DFT results

When a missing Mg atom complexed with a H interstitial defect in magnesium monoxide (charge +1, spin 1, about Cs symmetry, nucleus: Mg with 6 O at 2.00 to 2.23 Å, 4.81 Å from the atom with the most spin) is calculated with PBEsol on HSE06 geometries (remark: HSE06, which gave the structure, may spread the hole too far), the ²⁵Mg quadrupolar coupling constant C_Q is 1.71 MHz and the N↑ − N↓ in the atom's Voronoi cell is 0.004 electrons.